rhombohedral tungsten chloride WCl<sub>3</sub> in R-3
functional: optB88-vdW//rev-vdW-DF2
remark: not checked against measurements; has imaginary modes; open d shells are described poorly without a U
G<sub>f</sub> at 200 °C vs. solid W and Cl<sub>2</sub> gas at 1 bar (harmonic): -0.722 eV atom⁻¹
G<sub>f</sub> at 300 °C vs. solid W and Cl<sub>2</sub> gas at 1 bar (harmonic): -0.664 eV atom⁻¹
G<sub>f</sub> at 400 °C vs. solid W and Cl<sub>2</sub> gas at 1 bar (harmonic): -0.607 eV atom⁻¹

gaseous TaCl3(OEt)⁺, singlet, cation of: trichloro(ethoxo)tantalum
functional: ωB97X-D3(BJ)
center-to-ligand Ta-Cl separation: 2.225 Å
internuclear separation R(Ta–O): 1.779 Å
bond angle ∠(Cl–Ta–Cl): 110 °
smallest ∠(Cl–Ta–O): 108 °
∠(Cl–Ta–O)_max: 109 °

the reaction CH4* → CH3* + H* on Rh(111) precovered with 4.0 CH per nm², 1.01 nm² cell
functional: optB88-vdW//rev-vdW-DF2
remark: the same calculation in rev-vdW-DF2 missed its lab check on clean surfaces' barriers
barrier height from the adsorbed reactant to the transition state: 0.73 eV
reverse reaction barrier with respect to separately adsorbed products: 0.54 eV
transition-state level on the energy profile, with the gas-phase reactant as zero: 0.50 eV
change in apparent activation energy relative to the clean surface, both measured from the gas phase: -0.02 eV

bare Si(100) p(2×2) surface with tilted dimers, N atom (bonded to H and 2 C, and to Si of the surface) of intact adsorbed HNEt2, areal coverage of 0.85 per square nanometer
functional: HSE06 ΔSCF on r2SCAN+rVV10 geometries
nitrogen 1s ionisation energy referred to the adsorbate-free surface's vacuum level after calibration against a single measured line: 406.09 eV

a-SiOCN containing 11 at.% H (Si<sub>40</sub>O<sub>40</sub>N<sub>18</sub>C<sub>10</sub>H<sub>14</sub> cell), reaction Si-O + NH3 → Si-NH2 + H-O of one molecule with one Si-O bond, attacked Si centre linked to 2 O and 2 N, at one 1.65 Å bond selected for a low-lying TS and product, leaving O shared by 2 Si at an angle of 134°
functional: rev-vdW-DF2 on r2SCAN+rVV10 geometries
remark: barely checked against measurements; the glass is a bond-switching model; probably about 0.2 eV too low, to judge by coupled cluster on molecules
energy of the activated complex relative to the free gas and the bare glass: 0.17 eV
reaction barrier measured from the molecule's most stable state beside the bond: 0.80 eV

NiF<sub>2</sub>(110) surface, reaction Ni* + 2 F* + Hacac(g) → Ni vacancy + NiF(acac)(g) + HF(g) at a top Ni atom (originally bonded to 5 F), A = 1.20 nm² per surface cell
functional: HSE06-D3(BJ)//r2SCAN+rVV10
remark: r2SCAN+rVV10 missed its lab check on which materials etch
overall reaction energy per atom removed: 4.33 eV

amorphous SiO<sub>2</sub> with 4.1 OH/nm², reaction O-[C3H9Si]* + Hf(MeCp)2Me2 → O-Hf(MeCp)2Me* + [C3H9Si]Me (Hf(MeCp)2Me2 = dimethylbis(methylcyclopentadienyl)hafnium) at a full inhibitor layer of (dimethylamino)trimethylsilane (bound by SiMe3(NMe2) + H* → SiC3H9* + C2H7N; 2.8 per nm²), lateral cell area 1.45 nm², under 10 Pa of gas
functional: transition-state theory on rev-vdW-DF2//r2SCAN+rVV10
remark: not checked against measurements; a higher saddle may lie on the way; one patch of a glass that a learned potential made; the slab has a lower form; with estimated vibrations
log10(net TOF / s⁻¹) at 150 °C, without competing reactions: -33.8
log10(net TOF / s⁻¹) at 250 °C, without competing reactions: -27.8
log10(net TOF / s⁻¹) at 350 °C, without competing reactions: -23.7

free-standing Hf<sub>0.5</sub>Zr<sub>0.5</sub>O<sub>2</sub> slab (parent phase: monoclinic P21/c, orientation: (011), cation layers: 8), hafnium and zirconium occupying alternate planes, 5 H<sub>2</sub>O added to each face of the 38 Å² cell
functional: r2SCAN+rVV10
remark: not checked against measurements
longitudinal surface stress along the 5.11 Å edge of the surface cell (negative if compressive): -1.06 N/m
surface stress σ<sub>s</sub> perpendicular to the 5.11 Å cell vector (negative if compressive): -0.05 N/m
absolute off-diagonal component of the surface stress tensor, with one axis along the 5.11 Å cell edge: 0.43 N/m

bare W(110) surface, MoCl5 adsorbed on a full inhibitor layer of bis(dimethylamino)dimethylsilane (bound by SiMe2(NMe2)2 → SiC4H12N* + C2H6N*; 1.3 per nm²), less one molecule per cell,, lateral cell area 1.48 nm², under 10 Pa of gas
functional: transition-state theory on rev-vdW-DF2//r2SCAN+rVV10
remark: not checked against measurements; with estimated vibrations
common logarithm of the fraction of sites occupied by the intact molecule at equilibrium at 400 °C, disregarding reactions: 0.0

pristine Ru(0001), Hf atom (bonded to 4 O, and to Ru of the surface) of intact adsorbed Hf(OMe)4, areal coverage of 0.99 per square nanometer
functional: r2SCAN on r2SCAN+rVV10 geometries
initial-state Bader charge of Hf (no core hole): 2.31 e
Hf Bader charge (core-hole state, incl. hole charge): 2.15 e
ΔN<sub>Bader</sub> of the adsorbate (core-hole state minus ground state, overestimates charge transfer): 0.98

gas-phase dissociative electron attachment e⁻ + ZrCp2Cl → ZrCp2 + Cl⁻
functional: ωB97M-V//ωB97X-D3(BJ)
remark: not checked against measurements
0 K thermochemical limit for the reaction: 1.69 eV

Ge–O bond scission in GeH<sub>2</sub>(SiH<sub>3</sub>)-OH, a molecular model of SiGe, via acidic hydrolysis with H<sub>3</sub>O⁺ in water, 3 added explicit waters, c(etchant) = 1 mol/L, along the associative path
functional: r2SCAN-D4/SMD//B3LYP-D4
remark: this method missed its lab check
effective activation Gibbs energy at 25 °C (maximum rise above the lowest preceding minimum, reactants included): 31.7 kJ/mol
log10(k<sub>Eyring</sub>/s⁻¹) per bond at 25 °C with 1 mol/L etchant: 7.2